DFT results

With HSE06, we obtain for C on Si's site near the interface of SiO2 on the polar faces of 4H-SiC (1.4 Å into the 4H-SiC from interface 2, the C face, (000-1), of 4H-SiC against SiO2, at a site bonded to 4 C) (remark: one site in one model; shallow levels aren't counted; includes a wider rearrangement of the stack) a q(EF = E_VBM), 4H-SiC of 2 e and a q(EF = EC), 4H-SiC of 0.00 e.